First-principles data

(100) triclinic BaAgF5 surface in P-1, no. 2, d_slab = 8.3 Å by vdW-DF2 (remark: doubtful: it includes the strain energy of another functional's geometry) -> specific surface energy 0.5 J/m²
tetragonal TaVPd6 in P4/mmm, no. 123 by DFT-r2SCAN (remark: doubtful: the average over energy may be far from the value at the Fermi level itself, and can even change the other way) -> spin polarisation in the vicinity of the Fermi level 66.50 %